KLiMgSe<sub>2</sub> in I-4m2, tetragonal by SCAN0 => calculated smallest direct gap 4.731 eV
In<sub>2</sub>Al<sub>2</sub>NP<sub>3</sub> in C2, monoclinic, on the lattice of Ga2Al2NP3 by DFT (PBEsol) => calculated smallest direct gap 0.516 eV